Simulation summary

- Ga3InSb2As2 [Amm2, No. 38]: r²SCAN ΔH_mix relative to InGa3Sb4 (Amm2) and InGa3As4 (Amm2) 33.48 meV/atom